## fcc Ir [No. 225], C interstitial migration, path: the lowest for long-range travel
DFT (r2SCAN) results
migration barrier: 1.52 eV

## diffusion of the interstitial H in bulk CsCl-type IrAl
DFT-PBEsol results
remark: not checked against measurements
migration energy: 0.56 eV

## Ti<sub>5</sub>Si<sub>3</sub> [No. 193], Au interstitial migration
optB86b-vdW on r2SCAN geometries results
remark: not checked against measurements
migration barrier E<sub>m</sub> (∥ [001]): 0.59 eV
upper bound on the barrier to 3D long-range migration, E<sub>m</sub>: 3.64 eV
transition-state solution energy of Au, highest saddle, vs. elemental bulk Au: 1.68 eV
energy of the true interstitial relative to the lowest-energy configuration, in which it occupies a host site: 0.47 eV
interstitial migration energy E<sub>m</sub> along a path that never takes a substitutional site: 0.12 eV

## diffusion of a vacancy on the Al sublattice along the Σ3 [1-10] symmetric tilt GB with a (111) boundary plane in CsCl-type NiAl
DFT-PBEsol results
remark: not checked against measurements
ΔE<sub>m</sub> ([1-10]): 1.76 eV
ΔE<sub>m</sub> ([11-2]): 1.76 eV
lowest-direction migration energy relative to bulk: -0.15 eV
migration barrier in the easiest direction minus the bulk's, plus the segregation energy: -0.33 eV

## NbC [No. 225], Mo diffusion by exchange with a vacancy, on Nb's site, paired with a vacancy of Nb
RPBE on r2SCAN geometries results
remark: not checked against measurements; the ideal crystal is unstable in this method; activation energies built on it missed their lab check
activation energy for migration in three dimensions: 4.43 eV
peak energy of the highest impurity–vacancy exchange step, measured from the most strongly bound impurity–vacancy pair: 4.18 eV

## Y vacancy on the Si/Y-terminated (001) surface of CrB-type YSi, ideal cut
DFT-PBEsol results
remark: the same calculation in r2SCAN missed its lab check on pure metals' adatoms; this ideal face wouldn't be stable in equilibrium
migration energy E<sub>m</sub> for motion along [100]: 1.72 eV
total activation energy of diffusion (E<sub>form</sub> + E<sub>mig</sub>) in the [100] direction, stoichiometric crystal at 300 °C: 2.84 eV

## TiSi [Pnma], Ti vacancy
DFT-PBEsol results
remark: the same calculation in r2SCAN missed its lab check on diffusion in compounds
migration barrier along the a axis: 3.55 eV
diffusion activation energy Q along the a axis, defect formation plus migration, stoichiometric composition at 300 °C: 5.94 eV
migration barrier along b: 3.08 eV
total diffusion barrier along the b axis including defect formation, at stoichiometry and 300 °C: 5.47 eV
E<sub>m</sub> along c: 3.55 eV
Q∥c (formation plus migration), stoichiometric crystal at 300 °C: 5.94 eV

## TiAl3 [I4/mmm], Fe migration by the vacancy mechanism, on Al's site, paired with a vacancy of Al
optB86b-vdW on r2SCAN geometries results
remark: not checked against measurements; an upper bound; activation energies built on it missed their lab check
activation energy for migration within the (001) plane: 0.83 eV
upper bound on the barrier to 3D long-range migration, E<sub>m</sub>: 1.17 eV
peak energy of the highest impurity–vacancy exchange step, measured from the most strongly bound impurity–vacancy pair: 0.83 eV